Simulation summary

| Compound | Space group | System | Functional | Remark | Result |
|---|---|---|---|---|---|
| CoSi2 | Fm-3m, cubic | interstitial Ir (Ir_i) | DFT-r2SCAN | - | point-defect relaxation volume from a 192-site supercell calculation 10.3 Å³; nearest defect atom–Si distance 2.47 angstrom; net atomic charge of the Ir defect atom from Bader analysis -1.45 e |
| NaCl-type SnP | - | Fuchs–Sondheimer p = 0, no grain-boundary scattering, averaged over orientations | RPBE + a Boltzmann size-effect model | not checked against measurements; its bulk resistivity comes from a calculation that missed its lab check | 295 K resistivity of a square nanowire, 5 nm × 5 nm cross-section 30.4 μΩ cm; 295 K resistivity of a square nanowire, 10 nm × 10 nm cross-section 20.2 μΩ cm; 295 K resistivity of a square nanowire, 20 nm × 20 nm cross-section 15.2 μΩ cm; 295 K resistivity of a square nanowire, 50 nm × 50 nm cross-section 12.4 μΩ cm |
| Cl occupying Al sites at the coincidence-lattice interface of IrAl(110) against Ta-terminated TaN(0001) (WC structure) | - | one solute atom per 1.14 nm², with TaN strained -0.4% and -4.2% to fit a 9:16 surface-cell match at 5.9° rotation | RPBE | the same calculation in r2SCAN missed its lab check; an idealized interface, with no sites tried inside the TaN; the conductor would break within itself first | ΔW_sep per solute atom (Rice-Wang), solute on the TaN fracture surface, negative for embrittlement -3.26 eV |
| the gas-phase dissociation CCl2Br2⁻ → CCl2Br⁻ + Br | - | - | ωB97M-V//ωB97X-D3(BJ) | not checked against measurements | dissociation energy D_0 1.53 eV |
| clean TiN(100) | - | methoxo(methyl)bis(methylcyclopentadienyl)hafnium adsorbed, 1.16 nm² surface unit cell | r²SCAN+rVV10 | - | supercell dipole moment change due to adsorption, positive when the positive end points to the vacuum 0.57 e Å; Δφ on adsorption -0.91 eV; ΔE_ZPE of adsorption 0.04 eV; harmonic adsorption entropy at 250 °C and 1 bar -241 J/(mol K) |
| aqueous oxidation of the Si-H bond of Si(NH2)3-H (a cluster model of hydrogen-rich nitride or polysilazane) by peracetic acid | - | 3 additional explicit water molecules, 1 M etchant, stepwise oxidation | PBE0-D3(BJ)/SMD//B3LYP-D4 | this method missed its lab check; the vibrations don't confirm a saddle | relative Gibbs energy of TS1 (Si-O formation, 25 °C, separated reactants taken as zero) 22.8 kJ/mol |
| adsorbate-free Ir (111) facet | - | adsorbed product of the step MoO2Cl* → MoO2* + Cl* (earlier: MoO2Cl2 dissociates at its bond to Cl), at a coverage of 0.98/nm² | r²SCAN on r²SCAN+rVV10 geometries | the product may have lower forms | adsorbate-modified work function 5.74 eV |
| 4H-SiC | - | Li-for-C substitution (Li_C), 4H phase, Li displaced from the quasi-cubic C site into an interstitial-vacancy-like geometry, -1 charge state, without phonon-electron scattering, isotropic average | PBEsol (partly with r²SCAN force constants) + T-matrix and Boltzmann transport | the same calculation in r2SCAN missed its lab check on dopants that give free carriers; the defect's scattering is probably a little low; rough, as it's largely extrapolated to long waves; from a small supercell, whose images affect the defect strongly | κph (T = 300 K, n_def = 1 × 10²¹ cm⁻³) 72.4 W/(m K) |
| amorphous indium gallium zinc oxide with an atomic ratio of In:Ga:Zn = 2:3:1 | - | O atom (neighbours Ga at 1.81 Å (which has 3 O), Ga at 1.87 Å (4 O), In at 2.25 Å (5 O); 2.86 Å from the defect) at an O vacancy (charge +1; the missing O was bonded to 2 Ga and 1 Zn; nearest metals Ga at 1.8 Å, Ga at 1.8 Å, Zn at 2.7 Å, Ga at 3.5 Å and Zn at 3.5 Å) | DFT-r2SCAN | a learned potential made the glass; this form is never the stable one in HSE06 | s-like net spin within the atom's PAW radius 0.003 electrons; p component of the local spin magnetization in the PAW sphere 0.067 electrons |
| (2×2) reconstruction of clean GaAs(111)B | - | reaction Ga(CH3)3(g) → Ga(CH3)2* + CH3* (dissociative adsorption) at two atoms of one trimer (bare As and bare As), surface cell area 1.66 nm² | RPBE//r²SCAN+rVV10 | r2SCAN+rVV10 missed its lab check on barriers; other bonds change too | reverse reaction barrier 0.51 eV |
| the gas-phase dissociative electron attachment e⁻ + Hdmae → dmae⁻ + H | - | parent molecule: 2-dimethylaminoethanol, dmae: 2-dimethylaminoethoxyl radical | PBE0-D3(BJ)//ωB97X-D3(BJ) | not checked against measurements | thermochemical onset at 0 K 2.61 eV |
| wurtzite GaN | P6_3mc, hexagonal | Va_N-mediated P_N diffusion, path: the lowest for long-range travel, charge +1 | DD-r²SCAN | a rival form or path lies close; not checked against measurements | volume of migration, defined as +∂Em/∂p 2.7 Å³; ∂Em/∂ε_biax in the (001) plane, tensile strain positive -132 meV/%; smallest signed change in migration barrier per unit tensile strain over all orientations, uniaxial stress along [100] -102 meV/%; largest (most positive) strain coefficient of the migration energy among orientations, under uniaxial tension along [100] 61 meV/% |
| Ru(EtCp)2 adsorbed on Ru(0001) precovered with 5.0 O per nm² | - | 1.59 nm² surface supercell | RPBE//rev-vdW-DF2 | the same calculation in rev-vdW-DF2 missed its lab check on clean surfaces | chemisorption or physisorption energy (negative if bound) 0.76 eV; change in E_ads with respect to the pristine surface (positive = less strongly bound) 0.19 eV |
| unsupported 2-cation-layer (001) slab cleaved from ferroelectric o-ZrO2 (Pca21) | - | polar axis ∥ c, H2O adsorbed on both sides (2 per side per 27 Å² cell), the positive side losing 1 H⁺ per cell to the negative side | r²SCAN on r²SCAN+rVV10 geometries | not checked against measurements; rough, as the bare film leaves this phase | E_ads(H2O) per cell vs. the bare slab (negative = favourable) -5.104 eV |
| adsorbate-free Co (0001) facet | - | C atom (in CH3; bonded to 3 H, and to 3 Co of the surface) of reacted SiMe3Cl (split into C2H6Si (on Co), CH3 (on Co) and Cl (on Co)), at a coverage of 1.19/nm² | PBEsol ΔSCF on r²SCAN+rVV10 geometries | its lab check passed, but had no case like this; other products may be lower | C 1s core-level binding energy (CLBE, Fermi-level reference, aligned to one measured peak) 283.99 eV |
| gaseous GeMe2(OMe)⁻ | - | singlet, anion of: methoxodimethylgermanium | ωB97X-D3(BJ) | - | zero-point energy 3.047 eV |